Sc3Se (Pnma) by r²SCAN → d(log moment)/d(log volume) 1.16, bulk modulus of elasticity 66.1 GPa
CrCo2Pd9 (P4/mmm, #123) by r²SCAN → d(log moment)/d(log volume) 0.41, bulk modulus of elasticity 172 GPa
NiAu3 (P4/mmm) by r²SCAN → d(log moment)/d(log volume) 3.70, bulk modulus of elasticity 161 GPa
CrHfTaO6 (P42nm, #102) by r2SCAN+U → d(log moment)/d(log volume) 0.22, bulk modulus of elasticity 228 GPa
CaAg2IrF8 (P2/m, #10) by r²SCAN → d(log moment)/d(log volume) 0.05, bulk modulus of elasticity 44.9 GPa
MnZr2S4 (Cm, #8) by r²SCAN → d(log moment)/d(log volume) 0.97, bulk modulus of elasticity 58.2 GPa
V2FeNiIr2Al2 (P-4m2, #115) by r²SCAN → d(log moment)/d(log volume) 1.58, bulk modulus of elasticity 215 GPa
Zr4Co3Rh (Pm) by r²SCAN → d(log moment)/d(log volume) 6.03, bulk modulus of elasticity 129 GPa